Q: What does GGA-PBEsol give for tetragonal (P42/nmc) ZrO2 with Cd on 3.12% of the cation sites and compensating vacancies on 1.56% of the O sites (stress-free, one quasi-random Zr31CdO63 cell) (remark: the same calculation in r2SCAN+rVV10 missed its lab check)?
A: The mean strain-clamped static permittivity, electronic plus ionic is 50.2, the minimum principal value of the static relative permittivity tensor at fixed strain is 20.8, the intermediate principal component of the static permittivity tensor (clamped) is 63.9 and the ε_max^S (static, largest principal value) is 65.9.

Q: What does r2SCAN+rVV10 give for Ag_3 on clean Ti-terminated TiN(111) (most stable cluster geometry obtained, surface reaction not included) (remark: this method missed its lab check; the program warned about an electronic state; the slab's magnetism may be an artefact)?
A: The E_b/n relative to isolated adatoms (positive = attractive) is 0.15 eV, the energy required to detach a single atom from the cluster onto the bare surface as an isolated adatom is 0.28 eV, the E_form per atom (vs. bulk metal) is -0.20 eV and the average binding energy per atom of the supported cluster, free-atom reference (positive = bound) is 3.37 eV.

Task: estimate the HSE06 on r2SCAN geometries result for an O atom (bonded to 3 Ga; 3.70 Å from the defect) at an O vacancy (charge +2; the missing O was bonded to 3 Ga; nearest metals Ga at 2.2 Å, Ga at 2.4 Å, Ga at 2.7 Å, Ga at 3.4 Å and Ga at 3.5 Å) in a-Ga2O3 (remark: such values missed their lab check; a learned potential made the glass).
Answer: ¹⁷O C_Q 6.93 MHz

Q: What does r²SCAN give for an O atom (bonded to 3 In; 3.21 Å from the defect) at an O vacancy holding one H (charge +1; as H on metal; the missing O was bonded to 2 In and 1 Ga; nearest metals Ga at 2.0 Å, In at 2.4 Å, In at 2.7 Å, In at 3.1 Å and In at 3.3 Å) in non-crystalline In–Ga–Zn oxide with [In]:[Ga]:[Zn] = 10:1:1 (remark: such values missed their lab check; a learned potential made the glass)?
A: The ¹⁷O C_Q is 3.73 MHz and the asymmetry parameter η of the electric field gradient tensor is 0.75.

Task: estimate the ωB97M-V//r2SCAN+rVV10 result for the reaction Mg(py)2* + 2 Cl* → Mg vacancy + MgCl2(py)2(g) (py = pyridine) at a top Mg atom (originally bonded to 5 Cl) on MgCl2(10-14) (1.56 nm² cell) (remark: not checked against measurements; a state may be metastable).
Answer: E_des(etch product) 2.31 eV

Q: What does optB88-vdW//r2SCAN+rVV10 give for the reaction HfI4 → HfI3* + I* at a full inhibitor layer of butylphosphonic acid (bound by BuPO3H2 → PC4H10O3* + ½ H2; 5.7 per nm²), less one molecule per cell, on clean (0001) facet of Ru (in-plane cell area 1.57 nm²) (remark: not checked against measurements; includes a rearrangement of the surface; the inhibitors move aside, over an unknown barrier; the reference layer relaxed to a lower form)?
A: The ΔE, separated reactants → adsorbed products is -3.34 eV.

Q: What does LDA on rescaled PBEsol geometries give for a foreign Ni atom on the (111) crystal face of Rh (space group Fm-3m) (Ni dopant occupying a step-edge Rh lattice site, one dopant per 8.0 Å step length, non-reconstructed (332) vicinal slab, 12.3 Å terraces, close-packed B-step with a triangular microfacet)?
A: The Ni site moment, m(Ni) is 0.0 μB.

Task: estimate the rev-vdW-DF2//PBE0-D3(BJ) result for the gas-phase reaction CH3C(CH3)NCCH → CH3C(CH2)NCCH + H.
Answer: enthalpy of reaction at 298 K 346.0 kJ/mol

Task: estimate the rev-vdW-DF2 result for the sublimation 1/2 Ga2(NMe2)4(Me)2(s) → GaC5H15N2(g) (molecular crystal in P21/c with Z = 4 in the primitive cell, ordered approximant of a disordered structure) (remark: this method missed its lab check on differences between like compounds; probably too high, as the crystal has no thermal expansion or disorder).
Answer: subl. entropy (298 K, 1 bar) 226 J/(mol K)

Task: estimate the r2SCAN ΔSCF on r2SCAN+rVV10 geometries result for a Cl atom (bonded to Hf of the surface) of the adsorbed product of the step HfCl4 → HfCl3* + Cl* on clean m-HfO2(-111) (at a coverage of 0.76/nm²) (remark: its lab check passed, but had no case like this; the product may have lower forms).
Answer: Cl 2p3/2 BE (vs. E_vac of the adsorbate-free surface, one-point calibration to experiment) 202.59 eV

Task: estimate the a collision-limit estimate on PBE0-D3(BJ) result for the gas-phase reaction AlCl3(OH2) → AlCl3 + H2O (remark: not checked against measurements).
Answer: upper bound on log10(k∞/s⁻¹) at 200 °C 4.5, upper bound on log10(k∞/s⁻¹) at 300 °C 6.6 and upper bound on log10(k∞/s⁻¹) at 400 °C 8.0

Task: estimate the B2GP-PLYP-D3(BJ)//ωB97X-D3(BJ) result for the gas-phase dissociative ionization e⁻ + GaMe(NHtBu) → GaMe⁺ + NHtBu + 2 e⁻ (remark: not checked against measurements).
Answer: thermodynamic threshold (T = 0 K) 9.71 eV

Q: What does PBEsol (partly with r2SCAN force constants) + T-matrix and Boltzmann transport give for substitutional W on the B site in cubic BN (defect density 1e20 cm-3, +1 charge state, 2 unpaired spins, 300 K, BTE-RTA, electron-phonon scattering not included) (remark: the same calculation in r2SCAN missed its lab check on dopants that give free carriers; the defect's scattering is probably a little low; leaves out scattering by the defect's spin or reorientation; from a small supercell, whose images affect the defect strongly)?
A: The frequency at which the cumulative κ_L reaches 50% of its total is 12 THz and the phonon mean-free-path threshold below which 50% of heat conduction occurs is 84 nm.

Task: estimate the ωB97M-V/C-PCM//B3LYP-D4 result for H3PO4-assisted hydrolysis of the Si–O bond in the silicon oxynitride cluster model SiF3-OSi(NH2)3 in aqueous solution (3 additional explicit water molecules, 1 M etchant, associative mechanism) (remark: this method missed its lab check).
Answer: Gibbs free energy of activation ΔG‡ at 25 °C for the greatest climb from the reactants or any previously reached minimum 35.5 kJ/mol and decadic logarithm of the Eyring–Polanyi rate per bond in s⁻¹ at 25 °C with etchant at 1 mol dm⁻³ 6.6

Task: estimate the r²SCAN result for C (space group Fd-3m) (shear plane (110), shear direction [001], remaining stresses zero).
Answer: ε_⊥ (normal to the slip plane) at shear strain γ = 19.2% 3.3 % and ε_⊥ (normal to the slip plane) at shear strain γ = 20.1% 3.8 %

Task: estimate the HSE06 on r2SCAN geometries result for an In atom (neighbours O at 2.03, 2.11 and 2.18 Å; H at 1.77 Å; nearest metal In at 3.06 Å; 1.77 Å from the defect) at an O vacancy holding one H (charge 0; as H on metal; the missing O was bonded to 3 In; nearest metals In at 2.1 Å, In at 2.1 Å, In at 2.2 Å, Zn at 2.9 Å and Ga at 3.5 Å) in a-InGaZnO4 (cooling rate 3 K/ps) (remark: not checked against measurements; a learned potential made the glass; it may ionize in a larger cell; this method's Ga and In couplings were 30 to 70% too small in two measured radicals; the isotropic part lacks core polarization; this form is never the stable one in HSE06).
Answer: isotropic hyperfine parameter a for In-115 468 MHz, principal ¹¹⁵In hyperfine coupling constant of least magnitude 429 MHz, ¹¹⁵In A-tensor principal value (middle by absolute value) 432 MHz and principal ¹¹⁵In hyperfine coupling constant of greatest magnitude 542 MHz

Q: What does HSE give for the complex formed by substitutional C on the O site and an interstitial H atom in m-ZrO2 (minimum-energy configuration at every charge state) (remark: not checked against measurements)?
A: The hydrostatic strain-induced shift in formation energy for charge state q = +1 at ΔV/V = -1.5%, with E_F at the valence band maximum is 46 meV, the hydrostatic strain-induced shift in formation energy for charge state q = +1 at ΔV/V = +1.5%, with E_F at the valence band maximum is -51 meV, the strain-induced shift in formation energy under -2% in-plane biaxial strain on (001), q = +1, E_F = E_VBM is 175 meV, the strain-induced shift in formation energy under +2% in-plane biaxial strain on (001), q = +1, E_F = E_VBM is -211 meV, the strain-induced shift in formation energy for charge state q = +1 with E_F at the valence band maximum, uniaxial stress along [100], ε = -1% is 2 meV and the strain-induced shift in formation energy for charge state q = +1 with E_F at the valence band maximum, uniaxial stress along [100], ε = +1% is -1 meV.

Task: estimate the r²SCAN result for a free-standing (100) slab, 0.5 nm thick, of CuAl2 (space group I4/mcm) (5-layer slab, Al-terminated on both sides, outermost Al–Al interlayer spacing 1.09 Å before relaxation, transport along [001] at 300 K) (remark: not checked against measurements).
Answer: ballistic Landauer conductance per width 9.20 G₀/nm, ballistic Landauer conductance per cross-sectional area G/A 1.43 ×10¹⁵ S/m², ratio of ballistic conductance per cross-sectional area to that of the bulk 1.28 and σ/σ_bulk (same constant τ) 1.15

Q: What does PBEsol on rescaled r2SCAN cells give for a-Al60Ti40 (spin-degenerate calculation) (remark: not checked against measurements; a learned potential made the glass)?
A: The mass density is 3.61 g/cm^3.

Q: What does transition-state theory on ωB97M(2)//PBE0-D3(BJ) with Lindemann falloff give for the gas-phase reaction Al(dmap)Cl2 → Al(CH3)Cl2 + CH3N(CH3)CH2CHO (dmap: 1-dimethylamino-2-propoxide) (remark: the same calculation in ωB97M-V missed its lab check on main-group rates; the saddle lies below the separated products)?
A: The log10 k (s⁻¹) at 300 °C in 100 Pa N2 is -13.4.

Task: estimate the r²SCAN result for an extra Cu atom in amorphous TiO2 (charge +2, Fermi level at mid-gap, mean over cells' lowest sites) (remark: not checked against measurements; a learned potential made the glass).
Answer: solution energy relative to bulk Cu -0.82 eV and E_sol (ref. free Cu atom) -4.72 eV

Task: estimate the r²SCAN result for interstitial O in amorphous In-Zn oxide (In:Zn = 5:1) (at a site where it rests at charge 0 as a peroxide ion, with O bonded to In at 2.12 Å, In at 2.19 Å, and O bonded to In at 2.18 Å, In at 2.42 Å, Fermi level at the conduction band minimum, against ½O2) (remark: a learned potential made the glass; not checked against measurements, and a related check on crystals missed; a single hole may be bound too weakly; one site in one model).
Answer: formation energy at charge -1 0.67 eV

Task: estimate the rev-vdW-DF2//r2SCAN+rVV10 result for the reaction Hf(NMe2)4 → Hf(NMe2)3* + NMe2* (Hf(NMe2)4 = tetrakis(dimethylamido)hafnium) at a full inhibitor layer of aniline (bound by aniline + OH* → C6H6N* + H2O; 2.7 per nm²) on amorphous MoO3 with 4.1 OH per nm² (a model of molybdenum's native oxide) (1.46 nm² cell) (remark: not checked against measurements; one patch of a glass that a learned potential made).
Answer: ΔE, separated reactants → adsorbed products -1.37 eV

Q: What does PBE0-D3(BJ)/SMD//B3LYP-D4 with 12 explicit outer waters give for the reaction [Hg(H2O)6]²⁺ + NO3⁻ ⇌ [Hg(NO3)(H2O)5]⁺ + H2O in aqueous solution (ligand, in any protonation state: nitrate) (remark: the same calculation in ωB97M-V/SMD missed its lab check; the method's mean absolute error on like measurements is 2.2 log units)?
A: The common logarithm of the equilibrium binding constant at 25 °C is 2.5.